Simulation summary

* Ti2S (P63/mmc): hybrid DFT (HSE06) C$_{33}$ 323.5 GPa, C$_{44}$ 114.3 GPa, isotropic Poisson ratio (VRH) 0.320, aggregate compressional wave velocity V$_P$ 7.053 km s⁻¹, aggregate shear-wave velocity V$_S$ 3.630 km s⁻¹, Debye characteristic temperature from elastic data 483.2 K
* triclinic C$_{16}$H$_{22}$N$_2$O$_4$S (P1): HISS average electron effective mass 1.86 m_0
* tetragonal MgSi$_2$SrZn (I$\bar{4}$): MS2 (remark: doubtful: it includes the strain energy of another functional's geometry) ΔE vs. I$\bar{4}$m2 order 2.352 meV atom⁻¹
* orthorhombic FeMnNiPt (Pmmm): AM05 (remark: doubtful) Fermi velocity averaged over the Fermi surface 2.677 10⁵ m/s
* Na2SnBrI3 (I4mm), at 6 GPa: GW (G₀W₀@r2SCAN) calculated band gap 0.61 eV
* V2MoNi (P4/mmm), at 1.5 GPa: v2-sregTM (remark: doubtful) Fermi velocity averaged over the Fermi surface 2.373 10⁵ m/s
* PtCu2 (P-3m1): DFT (LDA) D(E) averaged from about 0.2 eV below to about 0.2 eV above E$_F$ 0.362 states/eV per atom, Fermi velocity averaged over the Fermi surface 8.161 10⁵ m/s
* tetragonal In$_4$PdZn (P4/mmm): DFT (LDA) minimum optical phonon frequency ω$_{min}$ at the Γ point (imaginary modes negative) 74.49 cm-1